Computed values

Calculations on MgAl6O10 [Cm] with r2SCAN+SOC yield a magnitude of the valence-band spin splitting of 0.00 meV and a conduction-band spin splitting of 0.00 meV. With r2SCAN+SOC, we obtain for F6 H1 Hg1 K1 [P-1, triclinic] a magnitude of the valence-band spin splitting of 0.00 meV, a k-linear spin-splitting coefficient of the valence band of 0.00 eV Å, a conduction-band spin splitting of 0.00 meV and a spin-splitting strength α in the conduction band of 0.00 eV Å. With r2SCAN+SOC, we obtain for ZnBe3O4 [I-42m] a magnitude of the valence-band spin splitting of 0.00 meV and a conduction-band spin splitting of 0.00 meV. Calculations on Mo1 O6 Pd1 Sr2 [C2/m, monoclinic] with r2SCAN+SOC yield a magnitude of the valence-band spin splitting of 0.00 meV, a k-linear spin-splitting coefficient of the valence band of 0.00 eV Å, a conduction-band spin splitting of 0.00 meV and a spin-splitting strength α in the conduction band of 0.00 eV Å.